First-principles data

DFT (r2SCAN) gives Co₃Zn (P4/mmm) a density of states within about 0.2 eV of the Fermi level of 0.526 states/eV per atom, a mean Fermi velocity of 4.416 10⁵ m/s, a spin polarisation near the Fermi level of -53.14 % and a largest spin moment on one atom of 1.918 μB.